{"compound": "wurtzite-structure ZnO with 58.3% of its cation sites occupied by Mg", "system": "stress-free, one quasi-random Mg28Zn20O48 cell, lowest unconstrained path found for polarization reversal in 48 formula units", "method": "GGA-PBEsol", "remark": "not checked against measurements; its saddle is one of uniform reversal", "polarization switching barrier [meV per formula unit]": 26.4}
{"compound": "polar orthorhombic (Pca21) Hf₀.₅Zr₀.₅O₂ with In on 12.5% of the cation sites and Nb on 12.5% of the cation sites", "system": "stress-free, one quasi-random Hf12Zr12In4Nb4O64 cell, uniform polarization reversal with oxygen crossing the cation planes, through Pbcm", "method": "r2SCAN+rVV10", "remark": "not checked against measurements", "polarization switching barrier [meV per formula unit]": 131.4, "energy of the switched state relative to the initial state, with the dopant sites unchanged [meV per formula unit]": 2.4, "P_s = ΔP/2 along the c axis [μC/cm²]": 67.6}
{"compound": "yttrium-doped Hf₀.₅Zr₀.₅O₂ in the polar Pca2_1 phase, Y on 6.25% of cation sites with compensating V_O on 1.56% of O sites", "system": "(001) film at +2% biaxial strain, one quasi-random Hf15Zr15Y2O63 cell, uniform polarization reversal with the polar and spacer layers swapping roles", "method": "GGA-PBEsol", "remark": "not checked against measurements; probably an upper bound", "polarization switching barrier [meV per formula unit]": 13.6}
{"compound": "wurtzite AlN co-doped with B (12.5% of cation sites) and Y (12.5% of cation sites)", "system": "stress-free, one quasi-random Al36B6Y6N48 cell, lowest unconstrained path found for polarization reversal in 48 formula units", "method": "r2SCAN meta-GGA", "remark": "not checked against measurements", "polarization switching barrier [meV per formula unit]": 41.1}
{"compound": "wurtzite AlN with Mg on 16.7% of the cation sites and Ta on 8.33% of the cation sites", "system": "stress-free, one quasi-random Al36Mg8Ta4N48 cell, lowest unconstrained path found for polarization reversal in 48 formula units", "method": "DFT-LDA", "remark": "not checked against measurements", "polarization switching barrier [meV per formula unit]": 81.0}
{"compound": "wurtzite GaN with B on 16.7% of the cation sites", "system": "(0001) film at +1% biaxial strain, one quasi-random Ga40B8N48 cell, lowest unconstrained path found for polarization reversal in 48 formula units", "method": "GGA-PBEsol", "remark": "not checked against measurements", "polarization switching barrier [meV per formula unit]": 96.7}
{"compound": "gallium-doped Hf₀.₅Zr₀.₅O₂ in the polar Pca2_1 phase, Ga on 6.25% of cation sites with compensating V_O on 1.56% of O sites", "system": "stress-free, one quasi-random Hf15Zr15Ga2O63 cell, uniform polarization reversal with oxygen crossing the cation planes, through Pbcm", "method": "HSE06 on r2SCAN+rVV10 geometries", "remark": "not checked against measurements", "polarization switching barrier [meV per formula unit]": 170.1}
{"compound": "polar o-phase of HfO₂ (Pca2₁)", "system": "(011) film at +1% biaxial strain, lowest unconstrained path found for polarization reversal in 32 formula units", "method": "HSE06 on r2SCAN+rVV10 geometries", "remark": "not checked against measurements; the saddle is unconfirmed", "polarization switching barrier [meV per formula unit]": 42.3}